{"formula": "amorphous SiO2 surface carrying 4.1 × 10¹⁴ OH/cm²", "case": "loss peak (mostly the antisymmetric C-H stretch of CH3 bonded to O) in the infrared difference spectrum (after less before, reacting groups only, field normal to the surface, 20 cm-1 line width) of the step O-H* + O-Hf(OMe)3* → (O)2Hf(OMe)2* + MeOH (earlier: Hf(OMe)4 monomer binds at O-H and loses OMe as MeOH), 1.5 nm² supercell", "xc": "r2SCAN+rVV10", "remark": "such values missed their lab check in r2SCAN+rVV10; one small patch, and a learned potential made the glass; the product may have lower forms", "harmonic normal-mode frequency [cm-1]": 3057}